We ran LC-ωPBE-D3(BJ)/SMD//B3LYP-D4 on the attack of H<sub>2</sub>SO<sub>4</sub>(aq) that breaks the Si–N bond of Si(NH<sub>2</sub>)<sub>3</sub>-N(SiH<sub>3</sub>)<sub>2</sub> (a cluster representing silicon nitride) (extra explicit H2O: 3, etchant: 1 mol/L, preassociated, mechanism: associative) (remark: this method missed its lab check; in ωB97M-V/SMD it lies below a neighboring minimum, so is no barrier from that side) and found that its TS2 free energy referenced to the free reactants (H-transfer step, T = 25 °C) is -57.8 kJ/mol.

When a Cl atom (bonded to Zr; accepting an H bond from O; Cl-Zr 2.44 Å) of intact adsorbed ZrCl4 on a-InGaZnO<sub>4</sub> with OH coverage of 6.9 nm⁻² (adsorbed at a surface density of 0.86 × 10¹⁴ per cm²) is calculated with PBEsol ΔSCF on r2SCAN+rVV10 geometries (remark: its lab check passed, but had no case like this; one small patch, and a learned potential made the glass; the surface is metastable, as it has a lower form; a bond of the surface opens), the Cl 2p3/2 core-electron binding energy (CEBE) from the adsorbate-free substrate's vacuum level on a scale anchored to one measured line is 202.44 eV.

We ran HSE06 on r2SCAN geometries on an O atom (neighbours Ga at 1.87 Å (which has 3 O), Zn at 2.00 Å (4 O), In at 2.22 Å (6 O); 2.89 Å from the defect) at an O vacancy (charge +1; the missing O was bonded to 1 In, 1 Ga and 1 Zn; nearest metals Ga at 1.8 Å, Zn at 2.1 Å, In at 2.4 Å, Zn at 3.3 Å and Zn at 3.8 Å) in amorphous In-Ga-Zn-O (In:Ga:Zn = 5:1:6) (remark: not checked against measurements; a learned potential made the glass; it may ionize in a larger cell; this form is never the stable one in HSE06) and found that its A<sub>iso</sub>(¹⁷O) is -67.8 MHz, its smallest-magnitude principal value of the ¹⁷O hyperfine tensor is -56.7 MHz, its principal ¹⁷O hyperfine coupling constant of intermediate magnitude is -57.5 MHz and its principal ¹⁷O hyperfine coupling constant of largest magnitude is -89.1 MHz.

We ran DFT-PBEsol on substitutional Sb in fcc iridium (Fm-3m) (remark: this method missed its lab check) and found that its triply degenerate eigenvalue of the elastic dipole tensor (> 0 for dilatation of the crystal) is 12.1 eV.

We ran DFT-r2SCAN on N at an interstitial site in 4H-carborundum (polytype 4H, total charge Q = -1) and found that its net Bader charge of one carbon atom located 1.4 Å from the centre of the defect is -1.65 e, its net Bader charge of one silicon atom located 1.6 Å from the centre of the defect is 2.81 e, its net Bader charge of one silicon atom located 1.9 Å from the centre of the defect is 2.74 e, its net Bader charge of one silicon atom located 2.2 Å from the centre of the defect is 2.77 e, its net Bader charge of one silicon atom located 2.3 Å from the centre of the defect is 2.75 e and its net Bader charge of one carbon atom located 2.3 Å from the centre of the defect is -2.72 e.

When an Al self-interstitial in AuAl<sub>2</sub> (gold dialuminide) (Fm-3m) (lowest-energy non-dumbbell interstitial found, in an open site) is calculated with PBEsol + dilute-defect thermodynamics with r2SCAN vibrations (remark: not checked against measurements), the log10 of the equilibrium defect concentration per lattice site at 400 °C in the stoichiometric crystal is -10.2, the base-10 logarithm of the equilibrium number of defects per lattice site at 400 °C in off-stoichiometric material with 0.2 at.% excess aluminum is -7.9 and the base-10 logarithm of the equilibrium number of defects per lattice site at 400 °C in off-stoichiometric material with 0.2 at.% excess gold is -12.5.

We ran CCSD(T)//ωB97X-D3(BJ) on gaseous SiH2Me (name: dihydrido(methyl)silicon) (remark: not checked against measurements) and found that its vertical IE is 8.20 eV, its first adiabatic ionization energy is 7.36 eV, its vertical electron affinity EA_v is 0.59 eV and its vertical electron detachment energy of the anion is 1.63 eV.

We ran r2SCAN on r2SCAN+rVV10 geometries on a substrate-free ZrO<sub>2</sub> film 6 cation layers thick, cut parallel to the (110) plane of the tetragonal P42/nmc crystal (top and bottom surfaces each with 2 HF added per 26 Å², Miller indices of the 3.6 × 3.6 × 5.2 Å cell) (remark: not checked against measurements) and found that its surface formation energy (mean of both faces, relative to the crystal and free HF at 0 K) is -1.08 J/m², its E − E<sub>ref</sub> (ref.: bulk monoclinic P21/c with isolated HF at 0 K) is -218.0 meV per cation, its polymorph energy of the bulk from which the slab was cut, measured from the monoclinic (P21/c) bulk is 79.8 meV per cation and its adsorption energy per HF relative to the bare film (negative if favorable) is -2.441 eV.

We ran HSE06 at r2SCAN's lattice on B replacing Si adjacent to P replacing Si in beta-trisilicon tetranitride (charge 0, C1 symmetry, local vibrational mode: the 2nd highest of 6, mostly of atoms other than the defect's P and B, in a phonon gap) (remark: its lab check passed, but had no case like this) and found that its wave number within the harmonic approximation is 824 cm-1.

We ran LAK on r2SCAN geometries on an O atom (bonded to 2 In and 1 Zn; 3.19 Å from the defect) at interstitial H (charge +1; as a hydroxyl; nearest metals Ga at 2.4 Å, In at 2.6 Å, In at 2.6 Å, Zn at 2.7 Å and Zn at 2.9 Å) in amorphous In-Ga-Zn-O (In:Ga:Zn = 1:3:6) (remark: such values missed their lab check; a learned potential made the glass) and found that its ¹⁷O QCC (C_Q) is 4.34 MHz.

When AlHI2 adsorbed on Al/Rh-terminated RhAl(110) is calculated with rev-vdW-DF2 (remark: this method missed its lab check on binding energies; a bond is so stretched that an adsorbate may be little more than its pieces; some starts fell apart, so it may be short-lived), the harmonic ΔG<sub>ads</sub> at 200 °C, 10 Pa is -1.78 eV, the harmonic ΔG<sub>ads</sub> at 300 °C, 10 Pa is -1.52 eV and the harmonic ΔG<sub>ads</sub> at 400 °C, 10 Pa is -1.26 eV.

We ran RPBE//rev-vdW-DF2 on Ta(CO) adsorbed on Si-terminated TaSi2(10-12) (remark: the same calculation in rev-vdW-DF2 missed its lab check; the surface itself rearranges) and found that its E<sub>form</sub> using solid Ta and CH<sub>4</sub>, H<sub>2</sub>O and H<sub>2</sub> gases as references is 1.80 eV.

When the reaction aniline → C6H6N* + H* (by C-H scission) on bare RuO<sub>2</sub>(110) slab (1.18 nm² of surface per supercell) is calculated with RPBE//r2SCAN+rVV10 (remark: r2SCAN+rVV10 missed its lab check on barriers; its electronic state is in doubt; r2SCAN+rVV10's magnetism here may be an artefact), the transition-state energy relative to the adsorbed state is 0.64 eV and the saddle-point energy relative to the isolated reactants is 0.03 eV.

We ran DFT-r2SCAN on W diffusion by exchange with a vacancy in TiC (titanium(IV) carbide) (Fm-3m) (substituting for Ti, as a complex with a vacant Ti site) and found that its q<sub>Bader</sub>(W) at the transition state is 1.49 e, its m_W at the TS is 0.0 μB, its relaxation volume at the saddle point is 2.4 Å3 and its shortest W-C interatomic distance at the saddle point is 2.02 angstrom.

When the isolated neutral Rh–Au diatomic system (lowest-energy electronic solution found, head-on encounter, energy as E<sub>CM</sub>) is calculated with scalar-relativistic PBE0 (remark: not checked against measurements), the r<sub>min</sub> at 1 eV is 1.977 angstrom, the r<sub>min</sub> at 3 eV is 1.883 angstrom, the r<sub>min</sub> at 10 eV is 1.703 angstrom, the r<sub>min</sub> at 30 eV is 1.485 angstrom, the r<sub>min</sub> at 100 eV is 1.217 angstrom and the r<sub>min</sub> at 300 eV is 0.976 angstrom.

We ran scalar-relativistic r2SCAN on the isolated neutral Li–Os diatomic system (lowest-energy electronic solution found) and found that its E<sub>HOMO</sub> at R = 1.5 Å is -4.95 eV, its E<sub>HOMO</sub> at R = 1.6 Å is -4.87 eV, its E<sub>HOMO</sub> at R = 1.8 Å is -4.69 eV and its E<sub>HOMO</sub> at R = 2 Å is -4.14 eV.

We ran r2SCAN + Boltzmann transport on bcc Mo(100) roughened by a two-layer-high mound of about one monolayer of its own atoms (slab supercell with a 159 Å² surface area per side) (remark: this method missed its lab check; the bare face reconstructs in this cell) and found that its non-specularity 1 − p of electron scattering (0 if specular) is 0.896 and its (ρ − ρ<sub>bulk</sub>)·d per surface of a thick film is 11.46 μΩ cm nm.

We ran r2SCAN+rVV10 on wz-Al<sub>0.67</sub>Sc<sub>0.33</sub>N:Zn,Hf with 8.33% Zn and 8.33% Hf as percentages of all cation sites (no applied stress, one SQS realization with cell contents Al<sub>24</sub>Sc<sub>16</sub>Hf<sub>4</sub>Zn<sub>4</sub>N<sub>48</sub>) and found that its static dielectric constant in the c-plane, strain-clamped is 10.12 and its κ<sub>33</sub> (static, fixed strain) is 15.92.

When the etch step (*O)2SiF2 + HF(g) → (*O)SiF3 + *OH (HF breaking the Si-O back bond, with a neighbouring group of the surface as the proton's relay; once the site has reacted with 1 HF) on OH-covered amorphous SiO<sub>2</sub> (4.1 nm⁻²) (initial first coordination shell of one Si: F at 1.57, 1.57 Å and O at 1.61, 1.61 Å, in-plane cell area 1.45 nm²) is calculated with r2SCAN+rVV10 (remark: one patch of a glass that a learned potential made; one site of one small amorphous model; the surface is metastable, as it has a lower form), the lower bound on the imaginary frequency of the transition state is 473 cm-1.

We ran DFT-r2SCAN on gadolinium-doped tetragonal HfO<sub>2</sub> (space group P42/nmc) with Gd on 12.5% of its cation sites and compensating vacancies on 3.12% of its O sites (on a (111) polar-phase template at -2% epitaxial strain, in its own energetically favored orientation, one Hf<sub>28</sub>Gd<sub>4</sub>O<sub>62</sub> quasirandom configuration) (remark: not checked against measurements; the tetragonal cell is distorted, and is tetragonal only on average) and found that its one third of the trace of the optical dielectric tensor is 4.64.

When CH<sub>2</sub>NCH<sub>2</sub>CH<sub>2</sub>N* → CHNCH<sub>2</sub>CH<sub>2</sub>N* + H* on Al/Ni-terminated NiAl(110) is calculated with r2SCAN+rVV10//rev-vdW-DF2 (remark: not checked against measurements), the reaction energy with each species adsorbed separately is -0.14 eV.

We ran DFT-r2SCAN on an In atom (with a share of the trapped electrons; neighbours O at 2.18, 2.23, 2.27, 2.29 and 2.42 Å; nearest metal Ga at 2.64 Å; 2.75 Å from the defect) at interstitial H (charge -1; as a hydroxyl; nearest metals Zn at 2.3 Å, Ga at 2.4 Å, Ga at 2.4 Å, In at 2.8 Å and In at 2.9 Å) in amorphous In-Ga-Zn-O (In:Ga:Zn = 2:2:1) (remark: not checked against measurements; a learned potential made the glass; it may ionize in a larger cell; metals trap two of the electrons, and in HSE06 such forms are almost never as stable as charge +1; without the cell's charged background, about 0.2 eV higher per unit of positive charge; with the core hole its sign may differ) and found that its In 1s XPS binding energy shift (initial-state approximation) referenced to the mean of all In sites in the defect-free film is 0.10 eV and its initial-state contribution to the In 1s binding energy shift, referenced to the same atom with no defect present is -0.04 eV.

We ran r2SCAN-D4//ωB97X-D3(BJ) on the gas-phase dissociative ionization e⁻ + AlMe(SMe) → AlMe⁺ + SMe + 2 e⁻ (remark: not checked against measurements) and found that its E<sub>th</sub> (thermochemical, 0 K) is 10.13 eV.

We ran DFT (LDA) on Y-substituted polar orthorhombic ZrO<sub>2</sub> with Y on 6.25% of cation sites and 1.56% of the O sites vacant to compensate it (-2% biaxially strained (111) film, disorder represented by a single Zr<sub>30</sub>Y<sub>2</sub>O<sub>63</sub> SQS, concerted polarization flip along the tetragonal pathway) (remark: not checked against measurements) and found that its energy barrier for polarization reversal is 22.1 meV per formula unit, its end-point energy difference of the switching path (final minus initial) at fixed dopant arrangement is 13.5 meV per formula unit and its ½ΔP on switching, c-axis component is 51.6 μC cm⁻².

When the gas-phase dissociative ionization e⁻ + Ru(allyl)(CO)2 → Ru(CO)2⁺ + allyl + 2 e⁻ is calculated with PBE0-D3(BJ)//ωB97X-D3(BJ) (remark: not checked against measurements), the E<sub>th</sub> (thermochemical, 0 K) is 10.58 eV.

We ran ωB97M-V/C-PCM//B3LYP-D4 on the F⁻-assisted hydrolysis of the Si–Si bond in the silicon cluster model SiH(SiH<sub>3</sub>)<sub>2</sub>-SiH<sub>3</sub> in aqueous solution (3 extra explicit H2O, [etchant] = 1 M, associative pathway) (remark: this method missed its lab check) and found that its free energy of activation ΔG<sub>act</sub> (25 °C, max. rise from reactants or any prior minimum) is 120.4 kJ/mol and its base-10 logarithm of the per-bond Eyring rate in s⁻¹ at 25 °C and an etchant concentration of 1 mol L⁻¹ is -8.3.

We ran r2SCAN+rVV10 on the band of the Si-H stretch of SiH3 bonded to Si (the higher in wavenumber of 2 such; one mode per cell) at the reacting site after the step Si2H6(g) → Si2H5* + H* (at the two atoms of one dimer (bare Si and bare Si)) on clean Si0.25Ge0.75(001)-2×1 (computational cell 2.5 nm² in area) (remark: the product may have lower forms) and found that its wave number (harmonic) is 2205 cm-1, its anharmonicity-corrected wavenumber (Morse model) is 2127 cm-1 and its harmonic frequency with H replaced by D is 1577 cm-1.

We ran CCSD(T)//PBE0-D3(BJ) on the gas-phase reaction ZrF4(NH2Me) → ZrF4 + MeNH2 (remark: not checked against measurements) and found that its bond dissociation enthalpy, ΔH_298 is 108.4 kJ/mol.

We ran rev-vdW-DF2 on imidazole adsorbed on bare Cu(111) (molecularly adsorbed at 1.14 per nm²) and found that its shortest N-Cu bond length between adsorbate and surface is 2.04 angstrom.

We ran r2SCAN on r2SCAN+rVV10 geometries on the reaction Si-C + NH3 → Si-NH2 + H-C of one molecule with one Si-C bond in amorphous silicon oxycarbide with 9% C and no H (modelled as Si42C10O64) (at one 1.96 Å bond picked for a low product, with the attacked Si bonded to 3 O and 1 C, and the leaving C to 4 Si at angles of 105°, 106° and 127° to the bond) (remark: barely checked against measurements; the glass is a bond-switching model; other bonds change too; probably about 0.2 eV too low, to judge by coupled cluster on molecules; the highest of 3 saddles; includes the molecule's move from another atom, where it may react more easily; a higher saddle may lie on the way) and found that its E<sub>TS</sub> − E(lowest state of the molecule beside the bond) is 2.16 eV.

When single Co atom on freestanding pristine monolayer 1H-MoTe<sub>2</sub> is calculated with rev-vdW-DF2 on r2SCAN+rVV10 geometries (remark: not checked against measurements; a trap on the path costs more to leave), the permeation barrier across the sheet, referenced to the landing site is 0.71 eV.

We ran rev-vdW-DF2 on the reaction 4 CoSi(s) + [CoCl2]2(g) → 3 Co2Si(s) + SiCl4(g) (remark: this method missed its lab check, putting depositions too far uphill) and found that its ΔE<sub>rxn</sub> (electronic) is -3.64 eV, its reaction free energy ΔG(T = 200 °C, p<sub>i</sub> = 1 bar for each gas) is -3.27 eV, its reaction free energy ΔG(T = 300 °C, p<sub>i</sub> = 1 bar for each gas) is -3.19 eV and its reaction free energy ΔG(T = 400 °C, p<sub>i</sub> = 1 bar for each gas) is -3.11 eV.